Co-Pd-Ni compound CoPdNi (space group C2/m, monoclinic), (100) surface, thickness t = 5.3 Å; GGA-PBEsol; surface energy: 2.06 J/m2
LiSc2BiO6 (space group R3), neutral Bi vacancy, 40-atom cell; PBEsol+U; total spin moment m_s of the cell: 5.003 Bohr magnetons; largest on-site spin moment: 0.586 Bohr magnetons
Ta-V-W compound Ta₂V₃W (space group R-3m, rhombohedral), neutral vanadium antisite on the tungsten site, relative to the pure elements, supercell of 24 atoms; HSE06 hybrid DFT (remark: doubtful: it includes the strain energy of another functional's geometry); formation energy: 0.39 eV
KNaLaTaO₅ (space group P4/nmm, tetragonal), molybdenum dopant on a tantalum site, site fraction 1/4; r2SCAN meta-GGA; total spin moment m_s of the cell: 1 Bohr magnetons
Ca3Ag2 (space group P4/mbm), (100) surface, 4.0 Å film; vdW-DF-cx; E_vac − E_F: 2.78 eV
In₅GaNP₄As (space group R3, rhombohedral); r2SCAN meta-GGA; density ρ: 5.108 g/cm3; ⟨d_NN⟩: 2.323 Å; unit-cell edge length a: 6.979 Å; unit-cell edge length c: 19.81 Å; mean nearest-neighbour (NN) separation for indium: 2.270 Å; mean nearest-neighbour (NN) separation for gallium: 2.340 Å
RuRh2Pd (space group R-3m), (11-20) surface, 5.4 Å film; GGA-PBEsol; surface energy: 2.77 J/m2
GaAl₄PSb₄ (space group Imm2, orthorhombic), (100) surface, thickness t = 4.3 Å; WC; electron affinity: 3.57 eV